Simulation summary

Calculations on KNa5(C2O4)3 (P-1) with r2SCAN+rVV10 yield a crystallographic density Dx of 2.43 g/cc, an E_compound − E_competing phases of 33 meV atom⁻¹ and a cohesive energy (E_coh) of 5.30 eV atom⁻¹. With r2SCAN+rVV10, we obtain for tetragonal Pa2GeSe (I4_1/amd, tetragonal) a K0 of 120 GPa. Calculations on K2OsF6 (P-3m1) with r²SCAN yield a V/N of 15 Å³ per atom. With r²SCAN, we obtain for Ti2TaC3 (Immm) a V/N of 10 Å³ per atom.